First-principles data

We ran r2SCAN+rVV10 on the band of the rock of CH3 bonded to Si (mixed with the torsion of OH bonded to Si; the 2nd highest in wavenumber of 3 such; one mode per cell) at the reacting site after the step O-H* + SiMe3(OMe) → O-SiMe2(OMe)* + CH4 on amorphous SiO2 with 4.1 OH per nm² (1.5 nm² cell) (remark: such values missed their lab check in r2SCAN+rVV10; one small patch, and a learned potential made the glass; the product may have lower forms) and found that its band position (harmonic approximation) is 753 cm^-1.